wurtzite AlN with Ca on 8.33% of the cation sites and Si on 8.33% of the cation sites, (0001) film at +1% biaxial strain, one quasi-random Al40Ca4Si4N48 cell, single domain by PBEsol (remark: not checked against measurements) -> piezoelectric tensor element e33 1.80 C m⁻², piezoelectric tensor element e31 -0.52 C m⁻², piezoelectric tensor element e15 -0.32 C m⁻², piezoelectric modulus e31,f of a laterally clamped film -1.21 C m⁻²
cubic trimolybdenum silicide [Pm3̄n], Ge at the Si position (Ge_Si) by RPBE (remark: not checked against measurements) -> relative formation energy of Ge (most stable site = 0) under extreme Mo-rich conditions, at which a native defect forms at no energy cost 0.00 eV, relative formation energy of Ge (most stable site = 0) under extreme Si-rich conditions, at which a native defect forms at no energy cost 0.00 eV, formation energy relative to the most stable Ge site, at the midpoint of the chemical potential range 0.00 eV
the gas-phase dissociative ionization e⁻ + InH3(SMe2) → InH2(SMe2)⁺ + H + 2 e⁻ by B2GP-PLYP-D3(BJ)//ωB97X-D3(BJ) (remark: not checked against measurements) -> minimum energy thermochemically required for the reaction at 0 K 8.55 eV
Al-terminated Al₃Ti(110) slab with P substituted at one Al site 4.0 Å below the surface by rev-vdW-DF2 -> perpendicular height of phosphorus measured from the outermost atoms of the clean surface -3.99 Å, P offset from the lattice site 0.02 Å, shortest P–Ti distance 2.48 Å, shortest P–Al distance 2.92 Å, QTAIM charge of P -1.49 e, maximum atomic displacement d_max in the host 0.26 Å
amorphous In-Ga-Zn-O (In:Ga:Zn = 2:1:1), O atom (bonded to 1 In, 1 Ga and 2 Zn at 1.88 to 2.27 Å), defect-free, quenched sample 5 by LAK on r2SCAN geometries (remark: such values missed their lab check; a learned potential made the glass) -> ¹⁷O C_Q 1.73 MHz
the aqueous cleavage of the Si-H bond of SiF3-H by F⁻, 3 further explicit waters, etchant at 1 mol/L, associative path by DLPNO-CCSD(T)/CBS//B3LYP-D4 plus ωB97M-V/SMD solvation (remark: this method missed its lab check; the change with temperature is unreliable) -> base-10 logarithm of the per-bond Eyring rate in s⁻¹ at 80 °C and an etchant concentration of 1 mol L⁻¹ -0.7
a-GaZnO (Ga:Zn = 1:5), Zn atom (bonded to 4 O; 3.30 Å from the defect) at an O vacancy holding one H (charge -1; as H on metal; the missing O was bonded to 1 Ga and 3 Zn; nearest metals Zn at 1.4 Å, Zn at 1.9 Å, Zn at 2.0 Å, Ga at 2.3 Å and Zn at 3.3 Å) by r²SCAN (remark: such values missed their lab check; a learned potential made the glass; it may ionize in a larger cell; metals trap two of the electrons, and in HSE06 such forms are almost never as stable as charge +1) -> ⁶⁷Zn C_Q 19.7 MHz, quadrupole asymmetry parameter η 0.62
aqueous cleavage of the Si-C bond of SiF-CH2 at a corner of the cage Si4(CH2)6, whose other corners bear H (a cluster model of SiC) by F⁻, 3 further explicit waters, etchant at 1 mol/L, associative path by LC-ωPBE-D3(BJ)/SMD//B3LYP-D4 (remark: this method missed its lab check) -> G(reactant complex) − G(separated reactants) at 25 °C 37.2 kJ/mol, relative Gibbs energy of TS1 (Si-F formation, 25 °C, separated reactants taken as zero) 107.2 kJ/mol, relative Gibbs energy of the intermediate adduct (25 °C, separated reactants taken as zero) 103.7 kJ/mol, Gibbs free energy of TS2 (Si–C bond cleavage with 2 H transfers) relative to the separated reactants at 25 °C 187.0 kJ/mol, free energy of the product complex with respect to the isolated reactants at 25 °C -10.0 kJ/mol
the reaction NH2* → NH* + H* on Ru(0001) precovered with 9.8 NH per nm², 1.02 nm² cell by r2SCAN+rVV10//rev-vdW-DF2 (remark: the same calculation in rev-vdW-DF2 missed its lab check on clean surfaces' barriers; the barrier may be too high, as the path starts above the reactants' lowest state) -> reverse barrier height, Eb,rev, from products at infinite separation on the surface 1.16 eV, transition-state energy relative to that on the clean surface, both referenced to the gas phase 1.20 eV
L12 NbZn₃, r2SCAN structure by HSE06 -> Fermi velocity averaged over the Fermi surface 7.41 ×10⁵ m/s
the gas-phase dissociation NEtMe⁺ (rearranged) → MeN=CH2⁺ + CH3, parent molecule: ethylmethylaminyl radical by ωB97M-V//ωB97X-D3(BJ) (remark: not checked against measurements) -> dissociation energy D_0 4.83 eV
amorphous In2O3, In atom (bonded to 6 O; 3.19 Å from the defect) at interstitial H (charge -1; as a hydroxyl; nearest metals In at 2.7 Å, In at 2.7 Å, In at 2.8 Å, In at 3.0 Å and In at 3.1 Å) by LAK on r2SCAN geometries (remark: such values missed their lab check, which had only other elements; a learned potential made the glass; it may ionize in a larger cell; metals trap two of the electrons, and in HSE06 such forms are almost never as stable as charge +1) -> indium-115 quadrupolar coupling C_Q 186 MHz
elementary step CHC* + O* → C2* + OH* on Mo(111) by r2SCAN+rVV10//rev-vdW-DF2 (remark: the same calculation in rev-vdW-DF2 missed its lab check) -> energy barrier measured from the isolated adsorbed reactants 0.94 eV
6-atom gold nucleus on clean θ-TaN(0001) (Ta-terminated), lowest flat-lying form by PBEsol -> min. d(Au–Au), intracluster 2.93 Å, shortest distance to a surface Ta atom 2.69 Å, overall charge state of the cluster from Bader charge analysis -3.53 e, total Hirshfeld spin moment of the cluster 0.0 μ_B, E_adh, frozen free-cluster reference (positive = bound) 16.39 eV
Cu2TiAl [Fm-3m], r2SCAN structure by LAK + Boltzmann transport with a constant mean free path (remark: the same calculation in r2SCAN missed its lab check) -> ordinary RH at 295 K (low-field limit, negative if electron-like) -1.93 ×10⁻¹⁰ m³/C
Ni-doped m-ZrO₂ (P21/c), 9.38 cat% Ni, with 4.69% compensating O vacancies, stress-free, one quasi-random Zr29Ni3O61 cell by HSE06 on r2SCAN+rVV10 geometries (remark: not checked against measurements) -> calculated bandgap (counting any defect levels) 4.21 eV